First-principles data

Compound, Space group, Case, Method, γ_surf [J/m^2]
TaFe2B2 (tantalum iron boride), "Pmc21, No. 26", (120) slab, r²SCAN, 2.73